Computed values

When monoclinic Hf4ZrSTe9 (Cm) is calculated with r2SCAN+rVV10, the energy of formation is -1.07 eV/atom.
We ran AM05 on monoclinic Ag4Ge2S4TeSe (Cm) and found that its mean electron mass is 0.09 m_e.
We ran r2SCAN on tetragonal PbHfN2 (P4/nmm) (keeping the BaHfN2 lattice) and found that its mean electron mass is 0.27 m_e.
When rhombohedral Mg7S2Se2Te3 (R3m) is calculated with HSE06, the lattice constant a is 4.290 Å, the lattice constant c is 74.09 Å, the density is 3.269 g/cm³, the mean distance to the nearest neighbour is 2.576 Å, the shortest distance from Se to its first shell of neighbours is 2.572 Å and the longest distance from Se to its first shell of neighbours is 2.606 Å.
We ran r2SCAN-L on full-Heusler CrCo2Ge and found that its volume is 11.6 Å³/atom.
We ran SevenNet-0 (machine-learned potential) on hexagonal SrAg3Al2 (P6/mmm) and found that its elastic constant C44 is 22.13 GPa, its Poisson's ratio (Hill average) is 0.354, its longitudinal speed of sound in a polycrystal is 3.767 km/s, its transverse speed of sound in a polycrystal is 1.789 km/s and its elastic Debye temperature is 215.9 K.
We ran HSE06 on rhombohedral KBrF6 (R-3m) and found that its theoretical smallest direct gap is 4.957 eV and its hole mass (harmonic mean over directions) is 2.516 m_e.
When cubic MnNiZn6 (Fm-3m) is calculated with MACE-MPA-0 (machine-learned potential) (remark: not the ground state), the lowest optical phonon at the zone centre (negative if imaginary) is 95.35 cm⁻¹.